ordered In$_{0.5}$Al$_{0.5}$N (space group #156) | SevenNet-0 (machine-learned potential) | elastic constant C44: 56.30 GPa | Poisson's ratio (Hill average): 0.312 | Vickers hardness (empirical estimate): 10.40 GPa | longitudinal speed of sound in a polycrystal: 6.875 km/s | transverse speed of sound in a polycrystal: 3.597 km/s | elastic Debye temperature: 506.3 K
ZnGeTe$_2$ (space group #166) | PET-MAD-S 1.6 (machine-learned potential) | elastic constant C44: 31.82 GPa | Poisson's ratio (Hill average): 0.252 | longitudinal speed of sound in a polycrystal: 3.799 km/s | transverse speed of sound in a polycrystal: 2.187 km/s | elastic Debye temperature: 247.4 K
Mn$_3$Fe$_3$Sn$_2$ (space group #187) | PET-OMat-S (machine-learned potential) | elastic constant C44: 53.00 GPa | Poisson's ratio (Hill average): 0.121 | longitudinal speed of sound in a polycrystal: 3.969 km/s | transverse speed of sound in a polycrystal: 2.606 km/s | elastic Debye temperature: 350.6 K
fcc Pd | DFT (PBE) | elastic constant C44: 64.71 GPa; vs lab value: C44 71.37 GPa (single crystal, 293 K, ultrasonic)
Ga3Al3N3As2P (space group P31m) | PET-OMat-S (machine-learned potential) | elastic constant C44: 40.77 GPa | Poisson's ratio (Hill average): 0.281 | Vickers hardness (empirical estimate): 6.918 GPa | longitudinal speed of sound in a polycrystal: 5.944 km/s | transverse speed of sound in a polycrystal: 3.281 km/s | elastic Debye temperature: 426.0 K
Hg4 S1 Se1 Te2 (space group R3m) | MACE-MPA-0 (machine-learned potential) | elastic constant C44: 12.54 GPa | Poisson's ratio (Hill average): 0.333 | longitudinal speed of sound in a polycrystal: 2.802 km/s | transverse speed of sound in a polycrystal: 1.402 km/s | elastic Debye temperature: 145.9 K
Mn$_6$RuPtC$_2$ (space group #123) | SevenNet-l3i5 (machine-learned potential) | elastic constant C44: 45.10 GPa
HfWN$_2$ (space group #187) | SevenNet-0 (machine-learned potential) | elastic constant C44: 66.80 GPa | Poisson's ratio (Hill average): 0.390 | longitudinal speed of sound in a polycrystal: 6.423 km/s | transverse speed of sound in a polycrystal: 2.731 km/s | elastic Debye temperature: 417.7 K